{"compound": "dried amorphous SiO2 surface with strained, exposed Si and a free OH density of 1.4 nm⁻²", "system": "C atom (bonded to 2 C and S) of intact adsorbed PhSH, at a coverage of 0.69/nm²", "method": "r2SCAN ΔSCF on r2SCAN+rVV10 geometries", "remark": "not checked against measurements; one small patch, and a learned potential made the glass; the surface is metastable, as it has a lower form", "core-level C 1s binding-energy shift (relative to C bonded to 2 C and S in gaseous PhSH) [eV]": 0.59, "initial-state part of the C 1s shift (relative to C bonded to 2 C and S in gaseous PhSH) [eV]": 1.35, "final-state (screening) part of the C 1s shift (relative to C bonded to 2 C and S in gaseous PhSH) [eV]": -0.76}